GeVO₂ (C2/m) by DFT-HSE06 -> calculated E_gap 0.0 eV
Sr₂AuIn₂ (Amm2) by DFT-r2SCAN -> E_form -0.6 eV per atom
LaPd2PtSi (I4mm) by DFT-r2SCAN -> bulk elastic modulus 137 GPa
CePdSn (P-62m), 119Sn Mössbauer spectrum by DFT-r2SCAN -> isomer shift (IS) at the Sn site relative to CaSnO₃ or SnO₂ 1.83 mm/s, electric quadrupole splitting at the tin nucleus -0.86 mm/s, electric field gradient V_zz at Sn 10.4 ×10²¹ V/m², η_Q(Sn) 0.11
FeCuGe (P4/nmm) by DFT-r2SCAN -> per-atom electron population of the occupied Ge(4p) states 3.2, Ge 4p-band center vs. E_F (occupied states) -3.73 eV
Mg15Ti (P-6m2) by DFT-r2SCAN -> mean Bader charge on magnesium atoms 0.35 e, mean Bader charge on titanium atoms -5.12 e
Sc₆InP₂Se₃ (C2/m) by DFT-r2SCAN -> ρλ along the worst axis 34.6 ×10⁻¹⁶ Ω m²
Ba₃U₄O₁₂ (C2/m) by r2SCAN+U -> total magnetic moment per atom 0.0 Bohr magnetons per atom
NaLaCr₂O₈ (I-4m2) by DFT-r2SCAN -> energy separation between the two highest valence bands 0.02 eV
Ba₂Sr₃Zn₂ (Cmmm) by DFT-r2SCAN -> hyperbolic bandwidth 0.00 eV, mean ε2 over 800–2500 nm (interband only, no Drude term) 25
C₄H₁₈N₂O₉P₂ (P-1) by DFT-HSE06 -> calculated E_g^dir 7.42 eV, calculated electronic band gap E_g with SOC included 7.42 eV
LiFeMoO₄Cl (P2₁/m) by r2SCAN+U -> C44 16.1 GPa, C55 21.5 GPa, C66 22.2 GPa, C15 3.0 GPa, C25 6.9 GPa, C35 4.9 GPa
Zr₇Co₂Rh₂ (Imm2) by DFT-r2SCAN -> electric field gradient V_zz at Co 6.04 ×10²¹ V/m², η_Q(Co) 0.42, Co quadrupolar coupling constant C_Q (absolute value) 61.4 MHz, highest NQR transition frequency for Co 12.9 MHz
Sn2O(SO4) (P-421c) by DFT-r2SCAN -> per-atom electron population of the occupied O(2p) states 4.9, band center ε_2p − E_VBM of occupied O states -3.83 eV
HfNiP (P63/mmc) by DFT-r2SCAN -> E_form -1.2 eV per atom
Bi₂RhS₄ (C2/m) by DFT-r2SCAN -> shortest Rh–S bond length 2.35 Å, shortest Bi–S bond length 2.66 Å
CsGd2CuTeS3 (Cmcm), 155Gd Mössbauer spectrum by r2SCAN+rVV10 -> Gd isomer shift relative to the SmPd₃ source 0.54 mm/s, quadrupolar coupling constant at the Gd nucleus 2.33 mm/s, electric field gradient V_zz at Gd 5.29 ×10²¹ V/m², η_Q(Gd) 0.71
Na2TlAcBr6 (R3) by r2SCAN with spin–orbit coupling -> SOC-induced valence-band spin splitting 11 meV, coefficient α of the SOC-induced valence-band spin splitting 0.09 eV Å, conduction-band spin splitting 120 meV, spin-splitting parameter α of the conduction band 0.54 eV Å
Rb₄P₂Se₆·4H₂O (Pnnm) by DFT-r2SCAN -> hole effective mass along the c axis 0.58 m0, hole eff. mass (b direction) 2.0 m0, hole effective mass along the a axis 6.4 m0
FrF₅ (C2/c) by DFT-r2SCAN -> per-atom electron population of the occupied F(2p) states 5.1, band center ε_2p − E_VBM of occupied F states -3.47 eV
Ca₃La₂Rh₂ (C2/m) by DFT-r2SCAN -> colour parameter L* 77, CIE a* 1, b* 5, C* 5
Na3Ce2PaSe6 (C2/m) by DFT-HSE06 -> calculated E_gap 0.0 eV
MnPt₂Cu (I4/mmm) by DFT-r2SCAN -> volume-normalized absorption cross section of a small nanosphere in water (400–700 nm) 13 μm²/μm³, volume-normalized absorption cross section of a small nanosphere in water (700–1350 nm) 4.8 μm²/μm³
Y₃IrGa₃Sn₂ (P-62m) by DFT-r2SCAN -> E_form -0.8 eV per atom
Ce4UN5 (I4/mmm) by DFT-HSE06 -> calculated E_gap 0.0 eV
Pd₅Cu₄Ga (P4/mmm) by DFT-r2SCAN -> Fermi-level DOS projected onto Pd 4d orbitals (per eV per Pd atom) 0.18, Fermi-level DOS projected onto Cu 3d orbitals (per eV per Cu atom) 0.15, Fermi-level DOS projected onto Ga 4s orbitals (per eV per Ga atom) 0.041, Fermi-level DOS projected onto Ga 4p orbitals (per eV per Ga atom) 0.27
CsRbSe2 (P-62m) by DFT-HSE06 -> calculated E_g^dir 2.10 eV, calculated electronic band gap E_g with SOC included 1.91 eV, calculated minimum direct band gap with spin-orbit coupling 2.01 eV
SnP₄O₁₁ (P2₁/c) by DFT-r2SCAN -> calculated minimum direct band gap with spin-orbit coupling 4.78 eV
CuMg₂V₂O₈ (P2₁/c) by r2SCAN shifted to the HSE06 gap -> principal refractive index at 589 nm (36° from a) 1.97, refractive index for 589 nm light polarised parallel to the b-axis 2.07, refractive index at 10° from [001] at a wavelength of 589 nm 2.11
ScFe₄Al₈ (I4/mmm) by DFT-r2SCAN -> bulk elastic modulus 123 GPa
ZrPd6Ag (P4/mmm) by DFT-r2SCAN -> DOS at the Fermi level 0.62 per eV per atom
Ti₄SnC₂ (R-3m) by DFT-r2SCAN -> shortest Ti–C bond length 2.11 Å, shortest Ti–Sn bond length 2.98 Å